Computed values

Au7In6Sn2 (R3), Sb substituting for Sn (10-fold site), 1 in 4 by GGA-PBEsol -> electronic density of states near the Fermi level (within about 0.4 eV) 0.363 states/eV per atom
Ti2TaSn (P4/mmm), neutral Ti vacancy, 32-atom cell by GGA-PBEsol -> electronic density of states near the Fermi level (within about 0.4 eV) 0.895 states/eV per atom
CrV2S4 (P-1) by DFT-LDA -> electronic density of states near the Fermi level (within about 0.4 eV) 0.587 states/eV per atom, maximum local spin moment 2.524 μ_B
MoNiAl10 (R-3), Pd_{Ni} defect, 1 in 4 by vdW-DF -> electronic density of states near the Fermi level (within about 0.4 eV) 0.494 states/eV per atom
MgY2Pd3 (P4/mmm) by GGA-PBEsol -> electronic density of states near the Fermi level (within about 0.4 eV) 0.480 states/eV per atom, modulus of rigidity (Hill average) 36.45 GPa, VRH Young's modulus 97.49 GPa, stiffness matrix element C11 136.1 GPa, stiffness matrix element C12 77.93 GPa, stiffness matrix element C13 79.71 GPa
technetium tribromide (Pmmn) by DFT-LDA -> electronic density of states near the Fermi level (within about 0.4 eV) 0.923 states/eV per atom
Sr3MgIn (C2/c), Sn_{In} defect, 1 in 6 by HSE -> electronic density of states near the Fermi level (within about 0.4 eV) 0.559 states/eV per atom
B1 indium(III) phosphide, Hf_{In} defect, 6.25% Hf by r2SCAN-L -> electronic density of states near the Fermi level (within about 0.4 eV) 0.425 states/eV per atom
Mo4InGeC2 (P-6m2) by DFT-LDA -> electronic density of states near the Fermi level (within about 0.4 eV) 0.585 states/eV per atom
Zr6C2N (P-31m), Hf_{Zr} defect, 1 in 18 by r2SCAN+SOC (remark: doubtful: the cells may differ in a second way, such as a distortion that only some of them made, so their differences needn't come from the stated change) -> electronic density of states near the Fermi level (within about 0.4 eV) 0.712 states/eV per atom
HfRhPtZn (I-4m2) by HSE -> electronic density of states near the Fermi level (within about 0.4 eV) 0.232 states/eV per atom
Sc3P (Pnma) by r²SCAN -> electronic density of states near the Fermi level (within about 0.4 eV) 0.900 states/eV per atom
HfTi2N3 (P-1), neutral V_{Ti} defect (site 2 of 2), 24-atom cell by r²SCAN -> electronic density of states near the Fermi level (within about 0.4 eV) 0.352 states/eV per atom
Bi2Te3-type diindium tritelluride, Hg_{In} defect, 1 in 14 by HISS -> electronic density of states near the Fermi level (within about 0.4 eV) 0.248 states/eV per atom
Pt9CuZn2 (P4/mmm), Au_{Zn} defect, 25% Au by r2SCAN+SOC -> electronic density of states near the Fermi level (within about 0.4 eV) 0.795 states/eV per atom
Ta3Ti2V2C7 (R-3m) by r²SCAN -> electronic density of states near the Fermi level (within about 0.4 eV) 0.342 states/eV per atom